Q: What does ωB97M-V/SMD//B3LYP-D4 give for the aqueous cleavage of the Si-N bond of Si(OSi(OH)3)(OH)2-NHSiH3 (a cluster model of nitride with silica on it) by HF2⁻ (3 further explicit waters, etchant at 1 mol/L, associative path) (remark: this method missed its lab check; the change with temperature is unreliable; ωB97M-V's Si-N barriers are far below those from measured etch rates)?
A: The effective activation Gibbs energy at 80 °C (maximum rise above the lowest preceding minimum, reactants included) is 52.5 kJ/mol and the per-bond log10 TST rate (rate in s⁻¹) for 1 M etchant at T = 80 °C is 5.1.